Calculated properties

| compound | case | method | remark | result |
|---|---|---|---|---|
| α-In₂Se₃-type monolayer AlInTe₃ (Te-Al-Te-In-Te, bottom to top) | polar initial geometry, 4-coordinated metal lower and 6-coordinated metal upper, then relaxed | DFT-PBEsol | not checked against measurements; another form is lower than the polar one | lattice constant 4.209 Å; thickness between its outer atomic planes 7.06 Å; height of the middle anion above the metals' mean 0.357 Å; out-of-plane 2D polarization (positive upward) -8.92 pC/m; electrostatic potential step (vacuum above minus below) -1.007 V |
| α-In₂Se₃-type single layer of GaInS₂Se whose five atomic planes run S, Ga, Se, In, S from the bottom up | polar initial geometry, 4-coordinated metal lower and 6-coordinated metal upper, then relaxed | r2SCAN+rVV10 | another form is lower than the polar one | lattice constant 3.792 Å |
| a parallel bilayer of CdI2-type ZnBr2 on SnSe2 sliding from AbC AbC to AbC BcA stacking | sites lettered from the bottom, anions in capitals, strained to a common lattice | rev-vdW-DF2 | not checked against measurements | lattice constant 3.799 Å; change in the electrostatic potential step (vacuum above minus below) -14.6 mV; switchable 2D polarization (half the magnitude of the change in the vertical dipole per area) 0.065 pC/m |
| bilayer of GaSe-type In2SSe (S-In-In-Se from the bottom) on GaSe-type In2SSe (Se-In-In-S from the bottom) sliding from AbbA BaaB to AbbA CbbC stacking | stacking written from the bottom layer up, anion sites capitalized | DFT (LDA) | not checked against measurements | lattice constant (fixed at the lone layer's) 3.877 Å; sliding barrier (out of AbbA CbbC stacking) 25.71 meV per unit cell; sliding barrier per area (out of AbbA CbbC stacking) 1.975 meV/Å²; sliding barrier (out of AbbA BaaB stacking) 21.71 meV per unit cell; peak interlayer shear stress (out of AbbA CbbC stacking) 486 MPa |
| bilayer of WSiGeN4 (N-Ge-N-W-N-Si-N from the bottom) on WSiGeN4 (N-Si-N-W-N-Ge-N from the bottom) sliding from AbBcBbA BcCaCcB to AbBcBbA CaAbAaC stacking | stacking written from the bottom layer up, anion sites capitalized | DFT (LDA) | not checked against measurements | lattice constant (fixed at the lone layer's) 2.932 Å; change in the electrostatic potential step (vacuum above minus below) -185.1 mV; switchable 2D polarization (half the magnitude of the change in the vertical dipole per area) 0.820 pC/m; sliding barrier 11.82 meV per unit cell; sliding barrier per area 1.587 meV/Å²; peak interlayer shear stress 476 MPa |
| SnSSe over HfSe₂ (Se, Sn and S planes from the bottom up) under AbC AbC-to-AbC BcA sliding | stacking sequence read from the bottom up, capital letters denote anions, lattice-matched by strain | rev-vdW-DF2 | not checked against measurements | lattice constant 3.746 Å; change in the electrostatic potential step (vacuum above minus below) -66.2 mV; switchable 2D polarization (half the magnitude of the change in the vertical dipole per area) 0.293 pC/m |
| AbBcBbA BcCaCcB to AbBcBbA CaAbAaC sliding transition of a parallel MoSi₂N₄ bilayer | in-plane lattice strained +4% along both axes, site letters run upward, cations lowercase and anions uppercase | rev-vdW-DF2 | not checked against measurements | lattice constant (fixed at the lone layer's with this strain) 3.020 Å; change in the electrostatic potential step (vacuum above minus below) -423.0 mV; switchable 2D polarization (half the magnitude of the change in the vertical dipole per area) 1.873 pC/m; peak interlayer shear stress 578 MPa; 2D elastic constant C11 of one layer 414.4 N/m; 2D elastic constant C12 of one layer 89.1 N/m |
| Ga₂S₂Se quintuple layer of α-In₂Se₃ type (Se-Ga-S-Ga-S from the top) | polar initial geometry, 4-coordinated metal lower and 6-coordinated metal upper, then relaxed | r2SCAN+rVV10 | - | lattice constant 3.661 Å |